Computed values

crystal; space group; method; calculated energy band gap [eV]
Sr2OF2; Cmmm; HSE06@PBE; 4.5